DFT results

BaMg<sub>2</sub>AsSb (space group P3m1) by PET-OMAD-S (machine-learned potential) => formation energy -0.8 eV atom⁻¹